compound  functional  unrelaxed work of separation [J/m²]  spacing [Å]  work function of the contact [eV]  change of vacuum level on adding the sheet [eV]
monolayer WSSe (S side down) on NbS2  r2SCAN+rVV10  0.322  3.214  6.297  -1.197
monolayer WSe2 on Pt(100)  r2SCAN+rVV10  1.320  2.42  5.792  -1.276